Computed values

* Br6CsMnY [P312], Ba-on-Cs substitution (Ba_{Cs}), 1 in 6: PBEsol net spin magnetisation per cell 29 μB, largest atomic spin magnetic moment 4.363 μB
* Rb4AuBr3 [Cmmm], neutral Br vacancy (site 2 of 2), 32-atom cell: AM05 net spin magnetisation per cell 1 μB, largest atomic spin magnetic moment 0.108 μB
* BaBiFeLaO6 [Cm], neutral O vacancy defect (Vac_{O}) (site 2 of 4), 30-atom cell: HSEsol net spin magnetisation per cell 12 μB, largest atomic spin magnetic moment 4.016 μB
* Cr2Hf2N5Zr [R-3m], neutral Hf antisite on the Cr site (Hf_{Cr}), 40-atom cell: HISS net spin magnetisation per cell 19.77 μB, largest atomic spin magnetic moment 2.766 μB
* Mo2O9Zn3 [P2_1/m], Ga-on-Mo substitution (Ga_{Mo}) (site 2 of 2), 1 in 4: r2SCAN net spin magnetisation per cell 3 μB, largest atomic spin magnetic moment 0.771 μB
* Ca3V2O8 [C2/m], Ge substituting for V, 1 in 8: r2SCAN+D3(BJ)-ATM net spin magnetisation per cell 1 μB, largest atomic spin magnetic moment 0.708 μB
* O4TiV [Pca2_1], Cr-on-vanadium substitution (Cr_{V}), 12.5% Cr: mBEEF net spin magnetisation per cell 9 μB, largest atomic spin magnetic moment 2.840 μB
* AlMnPtTi [F-43m], Sc-on-Ti substitution (Sc_{Ti}), 1 in 8: HSE06 (remark: doubtful) net spin magnetisation per cell 0.250 μB, largest atomic spin magnetic moment 0.044 μB
* InO3Sb, Hg-on-In substitution (Hg_{In}) in a sheet, 1 in 6: r2SCAN net spin magnetisation per cell 1 μB, largest atomic spin magnetic moment 0.070 μB
* Ga5In2Sb7 [R3m], neutral Ga vacancy defect (Vac_{Ga}) (site 4 of 5), 42-atom cell: LDA (remark: doubtful: the moment doesn't fit the electron count, so bands are partly filled on this k-mesh) net spin magnetisation per cell 0.758 μB, largest atomic spin magnetic moment 0.187 μB
* triclinic CaGe2O5, Nb-on-Ca substitution (Nb_{Ca}), 25% Nb: TASK (remark: doubtful: the moment doesn't fit the electron count, so bands are partly filled on this k-mesh) net spin magnetisation per cell 2.333 μB, largest atomic spin magnetic moment 1.850 μB
* F6ReZn [R-3], Cd-on-Zn substitution (Cd_{Zn}), 1 in 4: r2SCAN net spin magnetisation per cell 12 μB, largest atomic spin magnetic moment 1.787 μB
* Ba2O6PrSb [R-3], neutral Pr vacancy defect (Vac_{Pr}), 40-atom cell: MGGAC net spin magnetisation per cell 3 μB, largest atomic spin magnetic moment 1.177 μB
* PdSeO3, neutral Se vacancy in a sheet, 40-atom cell: r2SCAN+rVV10 net spin magnetisation per cell 2 μB, largest atomic spin magnetic moment 0.490 μB
* CaPtF6 [R-3], Al substituting for Pt, 1 in 4: PBEsol net spin magnetisation per cell 1 μB, largest atomic spin magnetic moment 0.135 μB
* matlockite-type BaBrF, Se-on-Br substitution (Se_{Br}), 1 in 8: r2SCAN net spin magnetisation per cell 0.999 μB, largest atomic spin magnetic moment 0.504 μB
* HK3Te [Pm-3m], Bi-on-Te substitution (Bi_{Te}), 1 in 8: PBEsol net spin magnetisation per cell 1 μB
* Y3CuGeS7 [P63], Cl substituting for S (site 2 of 3), 1 in 28: r2SCAN net spin magnetisation per cell 1 μB, largest atomic spin magnetic moment 0.234 μB
* 3R-GaSe, vanadium-on-Se substitution (site 2 of 2), 1 in 14: LDA (remark: doubtful: the moment doesn't fit the electron count, so bands are partly filled on this k-mesh) net spin magnetisation per cell 3.738 μB, largest atomic spin magnetic moment 2.623 μB
* rhombohedral BaO3Ti, Rh-on-Ti substitution (Rh_{Ti}), 1 in 7: PBEsol net spin magnetisation per cell 1 μB, largest atomic spin magnetic moment 0.472 μB
* La5NO2S4 [P-1], Si-on-N substitution (Si_{N}), 1 in 4: PBEsol net spin magnetisation per cell 1 μB, largest atomic spin magnetic moment 0.346 μB
* Cl6PtTl2 [Fm-3m], Fe-on-Pt substitution (Fe_{Pt}), 1 in 4: SOGGA net spin magnetisation per cell 1.999 μB, largest atomic spin magnetic moment 1.682 μB
* C2N2S2Sn [P-1], Cl-on-S substitution (Cl_{S}) (site 1 of 2), 1 in 8: HLE16 net spin magnetisation per cell 0.996 μB, largest atomic spin magnetic moment 0.411 μB
* Bi2FeAlO6 [R-3], neutral Fe-on-Bi antisite, 40-atom cell: r2SCAN+rVV10 (remark: not the ground state) net spin magnetisation per cell 25 μB, largest atomic spin magnetic moment 4.041 μB